With transition-state theory on r2SCAN+rVV10, we obtain for the reaction O-Sb(OEt)2* + H2S → O-Sb(OEt)(SH)* + EtOH (co-reactant's ligand exchange; following O-H* + Sb(OEt)3 → O-Sb(OEt)2* + EtOH; the grafted Sb is bonded to one O of the surface) on hydroxylated α-cristobalite SiO2(101) with 4.9 single silanols per nm² (1.63 nm² cell) (remark: this method missed its lab check on barriers) a log10 of the reaction rate per free site in s⁻¹ from the gas at 1 Torr and 100 °C of 1.5, a log10 of the reaction rate per free site in s⁻¹ from the gas at 1 Torr and 200 °C of 1.5, a log10 of the reaction rate per free site in s⁻¹ from the gas at 1 Torr and 300 °C of 1.5, a log10 of the reaction rate per free site in s⁻¹ from the gas at 1 Torr and 400 °C of 1.5, a log10 k_ads→TS (k in s⁻¹) at 100 °C of 6.4 and a log10 k_ads→TS (k in s⁻¹) at 200 °C of 7.4.